Calculated properties

PBEsol on HSE06 geometries gives the W_Hf–H_i pair in m-HfO2 (charge -1, spin 1, about C1 symmetry, nucleus: O with 2 Hf at 2.04 to 2.06 Å and 1 W at 2.18 Å, 2.18 Å from the atom with the most spin) an isotropic ¹⁷O hyperfine coupling a of -2.95 MHz, an axial ¹⁷O hyperfine coupling b (A∥ = a + 2b) of -1.39 MHz and a net spin on the atom (in its Voronoi cell) of 0.035 electrons.
HSE06 gives the N_O–Si_Al pair in α-Al2O3 (space group R-3c, #167) (charge -1, spin 1/2, about C1 symmetry, nucleus: O with 3 Al at 1.79 to 1.91 Å, 2.37 Å from the atom with the most spin) (remark: this charge is never the stable one) an isotropic ¹⁷O hyperfine coupling a of -81.4 MHz, an axial ¹⁷O hyperfine coupling b (A∥ = a + 2b) of -9.65 MHz, a quadrupole coupling eQVzz/h of ¹⁷O of 2.72 MHz, a field-gradient asymmetry η of 0.68, a net spin on the atom (in its Voronoi cell) of 0.074 electrons and a net s spin on the atom (in its PAW sphere) of 0.009 electrons.
PBEsol on HSE06 geometries gives the Si_Hf–W_Hf pair in ordered Hf0.5Zr0.5O2 (space group Pc, #7) (polar orthorhombic phase, Hf and Zr in alternate (001) planes, charge 0, spin 1, about C1 symmetry, nucleus: O with 1 W at 1.97 Å and 2 Zr at 2.01 to 2.11 Å, 1.97 Å from the atom with the most spin) an isotropic ¹⁷O hyperfine coupling a of 2.59 MHz, an axial ¹⁷O hyperfine coupling b (A∥ = a + 2b) of -2.47 MHz, a quadrupole coupling eQVzz/h of ¹⁷O of -2.27 MHz and a net spin on the atom (in its Voronoi cell) of 0.073 electrons.